BaSrSi (space group F4̄3m)
functional: vdW-DF2
remark: doubtful: the gap is so narrow that the bands may be inverted
directionally averaged hole effective mass (harmonic mean): 0.609 mₑ